Calculated properties

Nb₃Sb₂Te₅ (space group I-43m), point defect P(Te) (4-fold site), 1 out of 20
functional: r2SCAN+D3(BJ)-ATM
substitution energy: 1.4 eV

2H-niobium disulfide (space group P6₃/mmc), point defect Sr(Nb), 1 out of 8
functional: DFT (LDA)
remark: doubtful: it includes the strain energy of another functional's geometry
substitution energy: 2.8 eV